HSE06 on r2SCAN geometries gives an In atom (bonded to 5 O at 2.06 to 2.28 Å) (the higher in coupling of 2 such) in amorphous In2O3 (defect-free, quenched sample 4) (remark: such values missed their lab check, which had only other elements; a learned potential made the glass) an indium-115 quadrupolar coupling C_Q of 282 MHz.
HSE predicts that a Cu-on-Ga substitution in beta-Ga2O3 in C2/m (charge -1, spin 1/2, on the Ga site with 6 O at a mean 2.00 Å, about C1 symmetry, nucleus: O with 3 Ga at 1.85 to 2.07 Å and 1 Cu at 1.99 Å, 1.99 Å from the atom with the most spin) has a Fermi contact hyperfine coupling a_iso of ¹⁷O of -42.3 MHz, a ¹⁷O anisotropic HFCC A_aniso (A∥ = A_iso + 2A_aniso) of -11.6 MHz, a ¹⁷O quadrupolar coupling constant CQ of -2.57 MHz, a ηQ of 0.12, a local spin population from Voronoi analysis of 0.063 electrons and an integrated s spin density inside the atomic PAW sphere of 0.005 electrons.
transition-state theory on r2SCAN+rVV10 gives the reaction [C4H10O3Si]H* + MoCl5 → [C4H10O3Si]MoCl4* + HCl at a full inhibitor layer of butyltrihydroxysilane (bound by Si(nBu)(OH)3 → SiC4H11O3* + ½ H2; 5.4 per nm²) on bare W(110) (1.48 nm² cell, gas at 10 Pa) (remark: not checked against measurements; each molecule is taken to wait as the bound ion; from a constrained structure, not a true saddle; the adsorbed precursor is ionized, so this holds only at about one per cell; with estimated vibrations) an Arrhenius Ea of the reaction from the adsorbed state at 400 °C of 2.28 eV, a log10(ν / s⁻¹) of the reaction out of the adsorbed state at 400 °C of 11.4 and a log10 of the first-order rate constant for reaction of the adsorbed species, in s⁻¹, at 400 °C of -5.7.
LAK on r2SCAN geometries gives an O atom (bonded to 2 In and 1 Ga; 2.87 Å from the defect) at an O vacancy holding one H (charge +1; as H on metal; the missing O was bonded to 1 In, 1 Ga and 1 Zn; nearest metals Ga at 2.0 Å, In at 2.1 Å, Zn at 2.7 Å, In at 3.1 Å and Ga at 3.4 Å) in a-InGaZnO4 (cooling rate 270 K/ps) (remark: such values missed their lab check; a learned potential made the glass) an oxygen-17 quadrupolar coupling C_Q of 4.97 MHz.